Calculated properties

r2SCAN+rVV10//rev-vdW-DF2 gives the reaction Zr(CH3CH(CH2)CH3)CpCl2* → ZrCpCl2* + CH3CH(CH2)CH3* on Al-terminated D023-ZrAl3(110) (remark: this method puts whole depositions too far uphill) a ΔE$_{rxn}$ (species adsorbed separately) of -0.79 eV.

HSE06 on r2SCAN geometries predicts that an O atom (bonded to 3 Ga; 3.39 Å from the defect) at an O vacancy (charge 0; the missing O was bonded to 1 In, 1 Ga and 1 Zn; nearest metals In at 1.8 Å, Ga at 2.0 Å, Zn at 2.2 Å, In at 3.3 Å and In at 3.5 Å) in amorphous InGaZnO_x (In/Ga/Zn molar ratio 2/3/1) (remark: such values missed their lab check; a learned potential made the glass; includes a lasting rearrangement of the glass) has a nuclear quadrupole coupling constant C_Q of ¹⁷O of 6.33 MHz.

LAK on r2SCAN geometries gives a Ga atom (neighbours O at 1.83, 1.87, 1.88 and 1.93 Å; nearest metal Ga at 2.93 Å; 4.08 Å from the defect) at an O vacancy holding one H (charge 0; as H on metal; the missing O was bonded to 1 Ga and 3 Zn; nearest metals Zn at 1.8 Å, Zn at 2.0 Å, Ga at 2.2 Å, Zn at 2.5 Å and Zn at 3.2 Å) in amorphous In-Ga-Zn oxide (In:Ga:Zn = 1:3:6) (remark: not checked against measurements; a learned potential made the glass; the isotropic part lacks core polarization; this form is never the stable one in HSE06) an isotropic component of the ⁶⁹Ga hyperfine coupling tensor of 143 MHz, a smallest-magnitude principal component of the ⁶⁹Ga HFC tensor of 133 MHz, a principal ⁶⁹Ga hyperfine coupling constant of intermediate magnitude of 134 MHz and a largest-magnitude ⁶⁹Ga A-tensor principal component of 162 MHz.

r2SCAN gives incorporated water (one molecule, as H2O or two hydroxyls) in amorphous In-Ga-Zn-O with [In]:[Ga]:[Zn] = 1:1:4 (remark: a learned potential made the glass; not checked against measurements, and a related check on crystals missed) a σ(E$_{2OH}$ − E$_{molecular}$) at sites beside voids of 0.36 eV.

r2SCAN on r2SCAN+rVV10 geometries predicts that a B atom (in BF2; bonded to 2 F, and to Ge of the surface) of reacted BF3 (split into BF2 (on Ge) and F (on Si)) on uncovered (100) face of Si$_{0.5}$Ge$_{0.5}$, reconstructed into asymmetric dimers with primitive (2×2) periodicity (coverage 0.82 per nm²) (remark: one random arrangement of the alloy; other products may be lower) has a Bader charge on B in the ground state of 1.58 e.

r2SCAN predicts that a Ti atom (bonded to 5 N at 2.07 to 2.16 Å; 2.2 Å from the defect's centre; 4.3 Å into the electrode from the electrode's other outer plane) at an N vacancy (4.3 Å into the electrode from the electrode's outer plane) in a stack of TiN(001)/m-ZrO$_{2}$(010)/TiN(001) stack with 5.5 extra O atoms per nm² (remark: one small model of the interface) has a Bader charge on Ti in the ground state of 1.53 e.

PBEsol on HSE06 geometries gives C on N's site next to S on N's site in wurtzite AlN [P63mc] (charge +1, spin 1/2, about Cs symmetry, nucleus: S with 4 Al at 2.21 to 2.30 Å, part of the defect, 2.96 Å from the atom with the most spin) a C$_{Q}$(³³S) of -4.90 MHz and a spin density integrated over the atom's Voronoi cell of 0.085 electrons.

r2SCAN+rVV10 gives an Al atom (bonded to C and 2 Cl, and to 2 O of the surface) of intact adsorbed AlMeCl2 on hydroxylated monoclinic HfO2(-111), with 2.3 terminal OH and 2.3 bridging OH per nm² (coverage 0.76 per nm²) (remark: a bond of the surface opens) a length of the Al–C bond of 1.96 angstrom, a minimum Al–Cl bond length of 2.34 angstrom, a longest Al–Cl bond length of 2.36 angstrom, a shortest adsorbate–surface Al–O distance of 1.83 angstrom, a longest Al–O bond length to the surface of 1.92 angstrom and a Δz above the uppermost heavy atom of the adsorbate-free surface of 0.8 angstrom.

r2SCAN on r2SCAN+rVV10 geometries gives HfS$_{2}$, P-3m1 phase, with 1.04% of S replaced by N (3.1 × 10^20 cm^-3) (bulk layered crystal, periodic array of neutral dopants, at the undoped r2SCAN+rVV10 lattice) (remark: the same calculation in HSE06 missed its lab check) a change in m$_{opt}$ with SOC relative to without SOC (undoped host, RBA, matched hole density) of 3 %.

r2SCAN-D4/SMD//B3LYP-D4 predicts that the HF$_{2}$⁻-induced splitting of the Si–Si linkage in Si(SiH$_{3}$)F$_{2}$-SiH$_{3}$ (a molecular model of silicon) in water with NH$_{4}$⁺ present (3 further explicit waters, etchant at 1 mol/L, its parts already together, associative path) (remark: this method missed its lab check; the change with temperature is unreliable; rough, as its top isn't a saddle; B3LYP-D4 and ωB97M-V disagree, so the saddle may be misplaced) has a log10 of the Eyring rate constant per bond (s⁻¹) at 80 °C and 1 M preassociated etchant of 2.0.

optB88-vdW//rev-vdW-DF2 gives the reaction SiH* → H* + Si* on Ir(100) (remark: not checked against measurements) a ΔE$_{rxn}$ (species adsorbed separately) of -0.09 eV.

r2SCAN predicts that an O atom (of a hydroxyl; neighbours Zn at 2.00 Å (which has 4 O), Zn at 2.04 Å (4 O), In at 2.46 Å (6 O); H at 0.995 Å; 1.0 Å from the defect) at interstitial H (charge +1; as a hydroxyl; nearest metals Zn at 2.5 Å, Zn at 2.5 Å, Zn at 2.6 Å, In at 2.7 Å and In at 3.2 Å) in amorphous InGaZnO_x (In/Ga/Zn molar ratio 2/1/3) (remark: such values missed their lab check; a learned potential made the glass; includes a lasting rearrangement of the glass) has a nuclear quadrupole coupling constant C_Q of ¹⁷O of -4.40 MHz and a quadrupolar asymmetry parameter η$_{Q}$ of 0.18.

HISS predicts that an O vacancy near the interface of amorphous ZrO2 on amorphous SiO2 (0.3 Å into the amorphous ZrO2 from interface 1) (remark: one site in one model; shallow levels aren't counted; a lower structure may be missing) has a stable defect charge at E$_{F}$ − E$_{V}$ = 0, with E$_{V}$ that of a-ZrO$_{2}$ of 2 e and a defect charge state with the Fermi level at the conduction band edge of amorphous ZrO$_{2}$ of 0.00 e.

r2SCAN ΔSCF on r2SCAN+rVV10 geometries gives a surface O atom (bonded to Zn, and to Zn of the adsorbate; accepting an H bond from O; 0.7 Å above the adsorbate-free surface's top heavy atom) beside the adsorbed product of the step O-ZnEt* + H2O2 → O-Zn(OEt)* + H2O (earlier: ZnEt2 binds at O-H and loses Et as C2H6) on hydroxyl-covered wurtzite-type ZnO(0001) bearing 5.6 bridge-bonded OH groups per square nanometer (coverage 0.92 per nm²) (remark: its lab check passed, but had no case like this; the slab has an unscreened polarization field; the slab's own field lowers the top's lines by roughly 0.2 eV against the substrate's; the product may have lower forms) an O 1s BE (vs. E$_{vac}$ of the adsorbate-free surface, one-point calibration to experiment) of 531.60 eV, an E$_{B}$(O 1s) − E$_{B}$(substrate O 1s) of -1.68 eV and an O 1s BE shift from the substrate line (initial-state part only) of -1.71 eV.

RPBE gives a single Fe adatom on bare CoSi2(111), ending in a Si-Co-Si trilayer (unreacted with the surface) (remark: the same calculation in r2SCAN+rVV10 missed its lab check) an E$_{b}$ = E$_{slab}$ + E$_{atom}$ − E$_{slab}$+atom of 4.83 eV.

HSE06-D3(BJ)//r2SCAN+rVV10 with a CCSD(T) cluster correction gives the reaction O-H* + SiH3(NiPr2) → O-SiH3* + HNiPr2 (first ligand exchange) on dried amorphous SiO2, with strained, exposed Si and 1.4 free OH per nm² (1.45 nm² cell) (remark: not checked against measurements; a more strongly bound state lies off this path; may bind too strongly, as part of the slab is held; one patch of a glass that a learned potential made; the gas binds more strongly elsewhere, from where a barrier would be higher) a reactant adsorption energy (negative if bound) of -0.92 eV.

HSE06-D3(BJ)//r2SCAN+rVV10 predicts that the etch step H2O2(g) → H2O (near the surface, with no covalent bond to it) + O (on the site's neighbour Si and a further Si), with the surface's Si-Si and P-Si parted (the first reaction of H2O2 near the Si-Si back bond of (*Si)2(*SiH)SiH; doped with P; P in place of a subsurface Si, two bonds from the site) on Si(100)-(2×1), with one H on each dimer atom (1.18 nm² cell) (remark: a state is metallic, and so sensitive to the k-mesh; its electronic state is in doubt; its k-points omit Γ, so the gap may be too wide) has a theoretical energy gap E$_{g}$ of the thin slab with its surface states prior to the reaction of 0.00 eV and a theoretical band gap of the thin slab at the transition state, including surface states of 0.04 eV.

harmonic transition-state theory on r2SCAN+rVV10//rev-vdW-DF2 predicts that the reaction Ti(N(CH3)2)4* → Ti(CH3NCH2)(N(CH3)2)3* + H* on Si/Ti-terminated Ti5Si3(0001) (remark: the same calculation in rev-vdW-DF2 missed its lab check on barriers; run without spin, with rev-vdW-DF2's change with spin added; the program warned about an electronic state) has a decadic logarithm of the forward rate coefficient in s⁻¹ at 200 °C of 6.4, a decadic logarithm of the forward rate coefficient in s⁻¹ at 300 °C of 7.3, a decadic logarithm of the forward rate coefficient in s⁻¹ at 400 °C of 8.0, a log₁₀(k_−1/s⁻¹), reverse step, per site with θ = 1 for each reacting adsorbate, T = 300 °C of -3.4 and a common logarithm of the reaction probability per molecule striking the surface from the gas at 300 °C of 0.0.

r2SCAN gives the Si$_{\mathrm{Hf}}$–O$_{\mathrm{i}}$ center in HfZrO$_{4}$ [Pc, monoclinic] (polar orthorhombic phase, Hf and Zr in alternate (001) planes, charge -2, at a 3-fold site of O, C1 symmetry, atom: the defect's Si, with 4 O as neighbours) an on-site force constant along the stiffest axis (all other atoms fixed) of 35.8 eV/Å², a middle eigenvalue of the on-site force-constant matrix with all other atoms held fixed of 34.8 eV/Å² and a self-force constant along the softest principal axis with the rest of the lattice frozen of 30.7 eV/Å².

harmonic transition-state theory on r2SCAN+rVV10//rev-vdW-DF2 predicts that the reaction H2* → 2 H* on Ru(10-15) precovered with 3.0 tmm per nm² (1.35 nm² cell, tmm: trimethylenemethane) (remark: the same calculation in rev-vdW-DF2 missed its lab check on clean surfaces' barriers; the search may have missed a lower arrangement of the layer; no saddle was found on the path) has a decadic logarithm of the forward rate coefficient in s⁻¹ at 200 °C of 12.8, a decadic logarithm of the forward rate coefficient in s⁻¹ at 300 °C of 13.0, a decadic logarithm of the forward rate coefficient in s⁻¹ at 400 °C of 13.1, a log₁₀(k_−1/s⁻¹), reverse step, per site with θ = 1 for each reacting adsorbate, T = 300 °C of 7.8 and a log10 of the reactive sticking coefficient at 300 °C, neglecting site blocking by the layer of 0.0.

RPBE//rev-vdW-DF2 gives the decomposition of SiH$_{2}$I$_{2}$* to SiH$_{2}$I* + I* on the Ni/Si termination of NiSi(111) in the presence of preadsorbed nickel (7.8 atoms/nm²) (1.16 nm² cell) (remark: a bond is so stretched that an adsorbate may be little more than its pieces; the path may rise further; only an estimate, as no saddle converged; further bonds break past the saddle) a reverse activation energy relative to the separately adsorbed products of 0.44 eV.

r2SCAN + T-matrix and Boltzmann transport predicts that Ce$_{\mathrm{Ga}}$ in GaN (charge +1, no free-carrier scattering, 1e20 defects/cm³) (remark: this method missed its lab check on dopants that give free carriers; the defect's scattering is probably a little low) has a mean defect-induced phonon scattering rate at 1 THz of 0.58 ns⁻¹, a mean defect-induced phonon scattering rate at 1.5 THz of 5.3 ns⁻¹, a mean defect-induced phonon scattering rate at 2 THz of 70 ns⁻¹, a mean defect-induced phonon scattering rate at 3 THz of 110 ns⁻¹, a mean defect-induced phonon scattering rate at 4 THz of 54 ns⁻¹ and a mean defect-induced phonon scattering rate at 6 THz of 46 ns⁻¹.

DLPNO-CCSD(T)/CBS//B3LYP-D4 plus ωB97M-V/SMD solvation gives the rupture of the B–O bond of B(OH)$_{2}$-OSi(OH)$_{3}$ (a molecular model of borosilicate glass) by the HF$_{2}$⁻ anion in water (2 further explicit waters, etchant at 1 mol/L, associative path) (remark: this method missed its lab check) a Gibbs energy change ΔG for forming the prereaction complex from the separated reactants at 25 °C of 4.9 kJ/mol, a G(TS1) − G(separated reactants) for B–F formation at 25 °C of 55.3 kJ/mol, a G(adduct intermediate) − G(separated reactants) at 25 °C of 4.9 kJ/mol, a Gibbs energy of the B–O cleavage/H-transfer transition state TS2 at 25 °C relative to the reactants at infinite separation of 41.1 kJ/mol and a G(product complex) − G(separated reactants) at 25 °C of -17.6 kJ/mol.

HSE06 on r2SCAN geometries predicts that a Zn atom (bonded to 4 O; 2.53 Å from the defect) at interstitial H (charge +1; as a hydroxyl; nearest metals Zn at 2.3 Å, Zn at 2.4 Å, Ga at 2.5 Å, Zn at 2.5 Å and Zn at 2.5 Å) in non-crystalline Ga-Zn oxide of metal composition Ga:Zn = 1:2 (remark: such values missed their lab check; a learned potential made the glass) has a zinc-67 quadrupolar coupling C_Q of 24.1 MHz.